DFT results

Formula	System	Theory	Remark	Adsorption energy penalty vs. the clean surface (positive = weaker binding) [eV]
Ir(CH₂CHCH₂)(CO)₃ adsorbed on the Ir(111) surface precovered with 3.1 × 10^14 CH₂CHCH₂/cm²	A = 1.61 nm²	optB88-vdW//rev-vdW-DF2	the same calculation in rev-vdW-DF2 missed its lab check on clean surfaces; a bond is so stretched that an adsorbate may be little more than its pieces; a ligand is bound by another atom than usual; an adsorbed state may be short-lived; it may split as it lands	0.95
adsorbed RuCl₄ on Ru(0001) with preadsorbed B at 23.6 atoms/nm²	A = 1.02 nm²	RPBE//rev-vdW-DF2	the same calculation in rev-vdW-DF2 missed its lab check on clean surfaces; the surface itself rearranges; a bond is so stretched that an adsorbate may be little more than its pieces; an adsorbed state may be short-lived; it may split as it lands; the layer has a lower arrangement that the search missed; the search may have missed a lower arrangement of the layer	1.15
Rh(CH₂CHCH₂)₃ adsorbed on the Rh(111) surface precovered with 1.9 × 10^14 CH₂CHCH₂/cm²	A = 1.57 nm²	r²SCAN+rVV10//rev-vdW-DF2	the same calculation in rev-vdW-DF2 missed its lab check on clean surfaces; it may split as it lands; the slab's lower magnetic state isn't used	0.29
C₂H₅ adsorbed on the Mo(110) surface precovered with 1.7 × 10^14 C₆H₆/cm²	A = 1.75 nm²	optB88-vdW//rev-vdW-DF2	the same calculation in rev-vdW-DF2 missed its lab check on clean surfaces; the clean surface's cell may differ in width	0.13